{"compound": "gaseous Mo(EtCp)2H2⁻", "system": "doublet, anion of: bis(ethylcyclopentadienyl)dihydridomolybdenum", "method": "ωB97X-D3(BJ)", "remark": "the ion is at best metastable", "Hirshfeld spin population on each terminal H atom bonded to the central Mo": 0}